DFT results

[SCAN0] rock-salt CdS in No. 225, under biaxial strain of +1% in the (001) plane: calculated bandgap energy = 2.05 eV [observed: unstrained CdS (P63mc): band gap 2.42 eV (bulk)]
[WC] orthorhombic Ta₄NbV₂ in No. 65: calculated bandgap energy = 0.00 eV
[HSE06] tetragonal YMo₂Al₄ in No. 139: calculated bandgap energy = 0.00 eV
[mBEEF] tetragonal SrHfO₃: calculated bandgap energy = 4.61 eV [observed: SrHfO3 (cubic perovskite, Pm-3m): band gap 6.1 eV]
[WC] Sc3AlPb in Pm-3m: calculated bandgap energy = 0.00 eV
[MS-PBEl] tetragonal Mg₈Cu₂AlZn in No. 89, +1% strain applied along the [001] axis: calculated bandgap energy = 0.00 eV
[HSE06] tetragonal KNaCd₂Bi₂ in No. 99: calculated bandgap energy = 0.00 eV
[CAM-B3LYP] alpha-CaF₂, -1.5% strain applied along the [110] axis: calculated bandgap energy = 12.64 eV [observed: unstrained CaF2 (Fm-3m): band gap 12.2 eV]
[PBEsol+DMFT] La2CrNiO6 in R-3: calculated bandgap energy = 0.39 eV
[PBEsol] half-Heusler HfPdSn in No. 216, 0.5 GPa: calculated bandgap energy = 0.40 eV
[HSE06] MgBi2O6 in P42/mnm, -1% biaxial strain in the (001) plane: calculated bandgap energy = 1.25 eV [observed: unstrained MgBi2O6 (P42/mnm): optical gap 1.8 eV (diffuse reflectance)]
[HISS+SOC] Ti2WMoS2Se6 in Pmm2, -1% biaxial strain in the (010) plane: calculated bandgap energy = 0.00 eV